First-principles data

Calculations on sodium indate (R3̄m, No. 166) with DFT-r2SCAN yield an average ħω_LO of 65 meV.
With DFT-r2SCAN, we obtain for intermetallic MgNbRuIn (F4̄3m, No. 216) an average ħω_LO of 29 meV.
With DFT-r2SCAN, we obtain for AgLaOSe (P4/nmm, No. 129) an average ħω_LO of 34 meV.
With DFT-r2SCAN, we obtain for CuCo₄GaS₈ (copper cobalt gallium sulfide) (F4̄3m, No. 216) an average ħω_LO of 35 meV.
With r²SCAN+rVV10 and r²SCAN, we obtain for Tm2MgSe4 (Fd-3m) an average ħω_LO of 28 meV.
Calculations on Cu₂InAlS₄ (copper indium aluminum sulfide) (I4̄2m, No. 121) with DFT-r2SCAN yield an average ħω_LO of 36 meV.
With r²SCAN+rVV10 and r²SCAN, we obtain for KNdS2 (R-3m) an average ħω_LO of 35 meV.
With DFT-r2SCAN, we obtain for lutetium oxide (R3̄c, No. 167) an average ħω_LO of 71 meV.
With DFT-r2SCAN, we obtain for barium zinc oxysulfide (Cmcm, No. 63) an average ħω_LO of 39 meV.
With r²SCAN+rVV10 and r²SCAN, we obtain for Cl₂CsO₃SeY (P2₁/c, No. 14) an average ħω_LO of 31 meV.
With DFT-r2SCAN, we obtain for AgF₄LiO₄V₂ (P2/c, No. 13) an average ħω_LO of 61 meV.
Calculations on AlCa₂O₆Sb (P2₁/c, No. 14) with DFT-r2SCAN yield an average ħω_LO of 76 meV.